Calculations on CsNaMo$_2$O$_4$ (cesium sodium molybdenum oxide) [R$\bar{3}$m] (temperature: 300) with Boltzmann equation in PET-OMat, on a structure that the potential relaxed and DFT didn't yield a direction-averaged lattice thermal conductivity at 300 K from the phonon BTE with a machine-learning interatomic potential of 5.70 W/(m K), a maximum directional lattice thermal conductivity κ$_{lat}$ at T = 300 K (BTE with MLIP force constants) of 8.23 W/(m K), a Boltzmann-transport lattice thermal conductivity κ$_l$ along the poorest-conducting direction at 300 K from a machine-learned force field of 0.63 W/(m K), a ratio of κ$_L$ along the most conductive direction to that along the least conductive at 300 K (Boltzmann transport, ML interatomic potential) of 13.05, a mean lattice contribution to the thermal conductivity at 300 K with all elements monoisotopic (Boltzmann equation, machine-learnt potential) of 5.89 W/(m K) and a mode-averaged relative phonon linewidth ⟨Γ/ω⟩ (MLFF + BTE, 300 K) of 3.48 %.
With Boltzmann equation in r²SCAN+rVV10, we obtain for CuSbTe2 [Pnma] (temperature: 300) an average relative linewidth ⟨Γ/ω⟩ at 300 K from the r2SCAN phonon Boltzmann equation of 2.78 % and a ratio of coherence conductivity κ$_c$ to total lattice thermal conductivity κ$_L$ at 300 K (BTE with the r2SCAN functional) of 7.32 %.
Calculations on Au$_2$InGaTe$_4$ (gold indium gallium telluride) [I$\bar{4}$] with DFT (r2SCAN) yield a largest principal value of the r2SCAN BTE lattice thermal conductivity tensor at 300 K of 2.90 W/(m K).
Calculations on Ag2InAlTe4 [I-4] with phonons at Γ and the response to a field (r²SCAN+rVV10) yield a total (electronic + ionic) dielectric constant passed to AMSET of 10.7 and an effective energy of the polar optical phonons of 22 meV.
Calculations on Ac4AsS3 [C2/m] with DFT (r2SCAN) yield a spectral width of the transparent region above the lowest plasmon frequency of 0.38 eV, a hyperbolic bandwidth of 0.00 eV, a C*$_{ab}$ of 51, a lightness index L* of 41, an a* of 51 and a color coordinate b* of 0.0.
Calculations on the (114) surface of CaGe$_2$ (calcium germanide) [I4$_1$/amd] with DFT-PBEsol yield a work function φ of 3.7 eV.
Calculations on Sc$_2$Nb$_2$AlC$_3$ (scandium niobium aluminum carbide) [P6$_3$/mmc] (spin-orbit: if heavy) with phonons alone in r²SCAN, at 300 K yield a ρ$_{ph}$(300 K) from r2SCAN with any SOC correction of 47.12 μΩ·cm and an electronic mean free path ℓ at T = 300 K from r²SCAN, with any spin–orbit coupling correction included of 5.4 nm.
With r²SCAN+U+rVV10, we obtain for NiAl2O4 [Imma] a magnetic moment of 0.0 μB per atom.
Calculations on NiBeP (nickel beryllium phosphide) [Pnma] with DFT (r2SCAN) yield an atomic volume of 11 Å^3/atom.
Calculations on the (210) surface of NbPtGe (niobium platinum germanide) [Pnma] with DFT (r2SCAN) yield a surface energy per unit area of 1.5 J/m².
With DFT (r2SCAN), we obtain for the (120) orthorhombic CdO$_3$Ti surface [Pnma] a surface energy per unit area of 1.0 J/m².
Calculations on Li$_2$B (lithium boride) [R3m] with r²SCAN+rVV10 yield a compression modulus of 31 GPa.
Calculations on the (0001) BBeCN$_3$ surface [P6$_3$/m] with DFT (r2SCAN) yield an ionization energy of 6.0 eV.
Calculations on K$_2$CdZnP$_2$ (potassium cadmium zinc phosphide) [Pmm2] with r²SCAN+rVV10 yield an atomic volume of 26 Å^3/atom.
Calculations on Ni3Hf7S14 [P-3] with DFT-PBEsol yield an atomic volume of 18 Å^3/atom.
With DFT (r2SCAN), we obtain for RuRh$_2$Si$_4$ (ruthenium rhodium silicide) [I4$_1$/a] a modulus of elasticity in shear of 117 GPa and an E of 295 GPa.
With r²SCAN+rVV10, we obtain for PtTe$_3$ (platinum telluride) [Ia$\bar{3}$d] a hyperbolic bandwidth of 0.00 eV, a C*$_{ab}$ of 2, a lightness index L* of 88, an a* of 0.00, a color coordinate b* of -1 and a lowest principal plasma energy of 5.19 eV.
Calculations on La$_2$NiS$_2$Se$_2$ [I4/mmm] (gap: own, wavelength: 248, period: 100, width: 30, height: 150) with Meep, on r²SCAN yield a wire-grid polarisation extinction ratio for 248 nm light of 42.2 dB and a wire-grid polarizer transmittance at 248 nm of 40 %.
With r²SCAN+U, we obtain for CuPtF4 [P-1] a formation energy per atom of -1.5 eV per atom.
Calculations on GeOsSe [Pmn21] with r²SCAN+rVV10 yield a modulus of elasticity in shear of 114 GPa and an E of 275 GPa.
Calculations on ZnMn$_2$O$_3$ (zinc manganese oxide) [Imm2] with r²SCAN+U yield a magnetic moment of 0.0 μB per atom.
With r²SCAN+rVV10, we obtain for Cs$_2$PtC$_{18}$H$_{18}$Cl$_6$ [P$\bar{3}$m1] a ρ of 2.88 g/cm³, a formation energy with respect to competing phases of 47 meV atom⁻¹ and a cohesive energy of 4.76 eV per atom.
With DFT (r2SCAN), we obtain for LiMg$_3$Ti$_2$B$_{12}$ (lithium magnesium titanium boride) [P6mm] a magnetic moment of 0.0 μB per atom.
Calculations on Ce$_2$N$_2$Pb$_2$Se$_3$ [R$\bar{3}$m] (temperature: 600, bands: hse06, carriers: electrons, doping: 19) with AMSET without the carriers' screening of phonons (r²SCAN's bands fitted to HSE06's, with spin-orbit coupling) yield an AMSET-predicted Seebeck coefficient α at 600 K for 10¹⁹ cm⁻³ electron doping of -687 uV/K, a peak n-type thermoelectric power factor S²σ at 600 K from AMSET of 1.1 μW/(cm K²), an AMSET power factor at 600 K and optimal electron doping along the most favourable axis of 1.5 μW/(cm K²), an AMSET n-type PF_best/PF_worst at 600 K and the optimal doping for the best axis of 5.6 and a peak dimensionless figure of merit for electron carriers at 600 K with an assumed phonon thermal conductivity κ$_{ph}$ of 0.06.
Calculations on K$_3$MgP (potassium magnesium phosphide) [P4/nmm] with DFT (r2SCAN) yield an atomic volume of 43 Å^3/atom.
With DFT (r2SCAN), we obtain for C$_8$N$_8$Ni$_2$W [I4/mcm] a formation energy per atom of 0.3 eV per atom.
With DFT (LDA), we obtain for Ba3Nd2F12 [P-6] a ρ of 5.74 g/cm³ and a formation energy with respect to competing phases of 60 meV atom⁻¹.
With r²SCAN, from the optical spectrum, we obtain for Ca$_3$LaO$_4$ (calcium lanthanum oxide) [Pm$\bar{3}$m] a plasma frequency of the conduction electrons of 3.92 eV.
With DFT (r2SCAN), we obtain for the (321) surface of LiNb$_6$Ir intermetallic [Pm$\bar{3}$] a surface energy per unit area of 2.5 J/m².
Calculations on the (210) cubic perovskite BaNbO$_3$ surface [Pm$\bar{3}$m] with DFT (r2SCAN) yield a work function φ of 2.1 eV.
With DFT (r2SCAN), we obtain for Ag$_2$CrF$_6$ (silver chromium fluoride) [P321] a maximum magnetic moment on an individual atom of 2.15 μB, a magnetisation μ$_{0M}$ of 0.18 T and an energy by which FM order is favored over the best competing order of 61 meV per magnetic atom.
With r²SCAN+rVV10, we obtain for the (211) surface of Sr$_4$Bi$_2$Te (strontium bismuth telluride) [I$\bar{4}$2d] (remark: perhaps lowered by a distortion) a surface energy per unit area of 0.7 J/m².